First-principles data

crystal & space group & case & functional & result \\
\hline
BaSrTi2O6 & P4/mmm & +3% shear strain between [110] and [001] & rigid-ion Morse (force field) & energy relative to the unstrained structure 4.424 meV per atom; shear stress component 3.796 GPa \\
HfTaMoC3 & #15 & -1% uniaxial strain along [010] & PET-MAD-S 1.6 (machine-learned potential) & energy relative to the unstrained structure 1.026 meV per atom; uniaxial tensile stress (negative in compression) -2.988 GPa \\
cubic CsPbBr3 & - & +2% biaxial strain in the (111) plane & PBE & energy relative to the unstrained structure 2.064 meV per atom; average in-plane stress (tensile positive) 0.393 GPa \\
Mg2SiO4 & #227 & -1% uniaxial strain along [001] & rigid-ion Morse (force field) & energy relative to the unstrained structure 0.698 meV per atom; uniaxial tensile stress (negative in compression) -2.328 GPa \\